Computed values

Task: estimate the r2SCAN-D4//ωB97X-D3(BJ) result for the gas-phase dissociation Si(OEt) → Si + OEt (remark: not checked against measurements; a structure keeps a stray imaginary mode).
Answer: BDE(0 K) 4.36 eV

Q: What does ωB97M-V//ωB97X-D3(BJ) give for bond scission in a free InF(OH)$_{2}$ molecule to form InF(OH) and OH (remark: not checked against measurements)?
A: The BDE(0 K) is 3.47 eV.